Simulation summary

r²SCAN+SOC run on tetragonal MgLaRhGe2 (I-4m2), (100) face, thickness t = 6.2 Å finished: near-Fermi-level density of states (DOS, window half-width ≈ 0.2 eV) = 0.642 states/eV per atom
DFT-PBEsol run on orthorhombic Ga2BN3 (Imm2), neutral N vacancy (VN) (next to 1 B), 30-site supercell finished: calculated energy gap between occupied and unoccupied states = 0.068 eV